| Compound | Theory | Remark | Result | experiment |
|---|---|---|---|---|
| Pmmn Cu3Al(001) on P42/nmc Zn3P2(001) | r2SCAN+rVV10 with HSE06 band edges | this method failed a lab check: a barrier's change between two metals on one substrate | barrier height ΦBn 0.786 eV; barrier height ΦBp 0.385 eV | - |
| Bi(0001) on YF3(111) | r2SCAN+rVV10 with HSE06 band edges | - | barrier height ΦBn 4.10 eV | - |
| P6/mmm SrAg5(10-10)/P63/mmc BaNiO3(10-10) stack | r2SCAN+rVV10 with HSE06 band edges | this method failed a lab check: a barrier's change between two metals on one substrate | barrier height ΦBn 0.512 eV; barrier height ΦBp 2.69 eV | - |
| Pb(111) on polar orthorhombic hafnia-type ZrO2(100) | r2SCAN+rVV10 with HSE06 band edges | - | barrier height ΦBn 1.23 eV | - |
| Pm-3m LaPd3(110)/I4/mcm BaTe2(101) stack | r2SCAN+rVV10 with HSE06 band edges | this method failed a lab check: a barrier's change between two metals on one substrate | barrier height ΦBn 0.867 eV; barrier height ΦBp 0.213 eV | - |
| Pt(111) on BaWO4(001) | r2SCAN+rVV10 with HSE06 band edges | - | barrier height ΦBn 2.76 eV | - |
| Pnma SrRuO3(010) on Pnnm FeP2(101) | r2SCAN+rVV10 with HSE06 band edges | this method failed a lab check: a barrier's change between two metals on one substrate | barrier height ΦBn 0.534 eV; barrier height ΦBp 1.08 eV | - |
| Pnma NiSi(001)/Pca21 ZrO2(100) stack | r2SCAN+rVV10 with HSE06 band edges | this method failed a lab check: a barrier's change between two metals on one substrate | barrier height ΦBn 1.15 eV; barrier height ΦBp 4.35 eV | - |
| Fm-3m Au(111)/Pca21 ZrO2(110) stack, lattice match 2 | r2SCAN+rVV10 with HSE06 band edges | this method failed a lab check: a barrier's change between two metals on one substrate | barrier height ΦBn 2.57 eV; barrier height ΦBp 2.93 eV | Au on ZrO2: Schottky barrier for electrons 3.5 eV (ALD film on (100) Si, internal photoemission) |
| Pm-3m NiAl(110)/P-3m1 La2O3(0001) stack, lattice match 4 | r2SCAN+rVV10 with HSE06 band edges | this method failed a lab check: a barrier's change between two metals on one substrate | barrier height ΦBn 2.06 eV; barrier height ΦBp 3.21 eV | - |
| P63/mmc RhTe(10-10)/F-43m TiPtGe(110) stack | r2SCAN+rVV10 with HSE06 band edges | this method failed a lab check: a barrier's change between two metals on one substrate | barrier height ΦBn 1.26 eV; barrier height ΦBp 0.244 eV | - |
| In(101) on AlF3(01−12) | r2SCAN+rVV10 with HSE06 band edges | - | barrier height ΦBn 1.36 eV | - |
| Ag(100)/1L WSe2 | r2SCAN+rVV10 with HSE06 band edges | this method failed a lab check: a barrier's change between two contacts, against spectra | barrier height ΦBn 0.589 eV; barrier height ΦBp 1.16 eV | - |
| I4/mmm In(001) on P42/mmc PtS(101) | r2SCAN+rVV10 with HSE06 band edges | this method failed a lab check: a barrier's change between two metals on one substrate | barrier height ΦBn 0.707 eV; barrier height ΦBp 0.859 eV | - |
| Fm-3m Au(111) on P2/c GdTaO4(010) | r2SCAN+rVV10 with HSE06 band edges | this method failed a lab check: a barrier's change between two metals on one substrate; 4f levels left out | barrier height ΦBn 1.83 eV; barrier height ΦBp 3.77 eV | - |
| P6/mmm YbSi2(10-11)/P-4m2 Ga2AsP(100) [zincblende (110)] stack | r2SCAN+rVV10 with HSE06 band edges | this method failed a lab check: a barrier's change between two metals on one substrate | barrier height ΦBn 1.39 eV; barrier height ΦBp 0.372 eV | - |